We ran LAK on r2SCAN geometries on an O atom (bonded to 3 In at 2.12 to 2.20 Å) in amorphous In-Ga-Zn oxide (In:Ga:Zn = 10:1:1) (defect-free, quenched sample 1) (remark: such values missed their lab check; a learned potential made the glass) and found that its ¹⁷O NMR quadrupolar coupling parameter C_Q is -4.17 MHz. When the loss of one H atom from adsorbed CCHCHCO to the Mo(110) surface, leaving CCCHCO* and H* is calculated with harmonic transition-state theory on optB88-vdW//rev-vdW-DF2 (remark: the same calculation in rev-vdW-DF2 missed its lab check on barriers), the log10 k<sub>f</sub>(200 °C) in s⁻¹ is 2.5, the log10 k<sub>f</sub>(300 °C) in s⁻¹ is 4.4, the log10 k<sub>f</sub>(400 °C) in s⁻¹ is 5.8 and the log10 of the reverse reaction rate per site in s⁻¹ at unit coverages and 300 °C is 4.0. We ran rev-vdW-DF2//r2SCAN+rVV10 on the etch step *Ga + *OH + HI(g) → *Ga-I + H2O(g) (HI turning OH into H2O) on (OH + H)/GaN(10-10) (1 OH per top Ga site, 1 H per top N site) (0.99 nm² supercell) (remark: not checked against measurements) and found that its E(separated products) − E(separated reactants) is -0.67 eV. We ran RPBE//rev-vdW-DF2 on the reaction IrCp(CO)2* + O* → IrCp(CO)* + CO2* on Ir(211) (remark: this method puts whole depositions too far uphill; a pose with a barely broken bond is lower) and found that its reaction energy E<sub>rxn</sub>, non-interacting separate adsorbates is 0.37 eV. We ran r2SCAN ΔSCF on an O atom (neighbours Ga at 1.81 Å (which has 4 O), Zn at 1.93 Å (4 O), Ga at 1.95 Å (4 O); 2.59 Å from the defect) at interstitial H (charge -1; as H on metal; nearest metals Ga at 1.6 Å, Zn at 2.0 Å, Zn at 2.4 Å, Ga at 3.1 Å and Zn at 3.1 Å) in amorphous InGaZnO4 (cooled at 3 K/ps) (remark: not checked against measurements; a learned potential made the glass; usually not the lowest form at this charge; without the cell's charged background, about 0.2 eV higher per unit of positive charge) and found that its XPS chemical shift ΔE<sub>b</sub> of the O 1s level relative to its mean in the defect-free film is -0.31 eV. We ran RPBE//r2SCAN+rVV10 on the reaction HCl(g) → HCl(surface, split or whole) on α-cristobalite SiO2(101) with 4.9 single silanols per nm², after adsorbing 0.6 HCl per nm² (1.63 nm² cell) (remark: not checked against measurements) and found that its mean energy of reaction for building up this coverage from zero is -0.23 eV. When the aqueous cleavage of the Si-O bond of Si(OSiH3)2(CH3)-OSiH3 (a cluster model of a low-k organosilicate) by HO2⁻ (keeping its O-O bond) (associative pathway, 3 additional explicit waters, etchant concentration 1 mol/L) is calculated with ωB97M-V/C-PCM//B3LYP-D4 (remark: this method missed its lab check; the change with temperature is unreliable), the log10 of the Eyring rate constant per bond (s⁻¹) at 80 °C and 1 M etchant is 3.6. We ran r2SCAN+rVV10 on one H2O molecule in amorphous phase of Y<sub>2</sub>O<sub>3</sub> (min.-energy site, 1 cell, d(center–nearest atom) = 2.17 Å in pristine glass, min. contact d(H···O) = 1.32 Å) (remark: not checked against measurements; a learned potential made the glass; for the intact gas, which may also react with the glass) and found that its binding energy of the dissolved species in the host (free gas as zero, negative if bound) is 0.32 eV and its ΔZPE of dissolution is 0.08 eV.